Within r²SCAN, Y2ScZnC in P4/mmm is found to have a free-carrier plasma frequency of 1.55 eV, a vF,rms of 1.79 ×10⁵ m/s, a ρλ of 43.1 ×10⁻¹⁶ Ω m², a lowest Drude plasma frequency of 1.31 eV, a plasma frequency along the direction where it is highest of 1.94 eV and a resistivity–mean free path product along the best axis of 31.6 ×10⁻¹⁶ Ω m².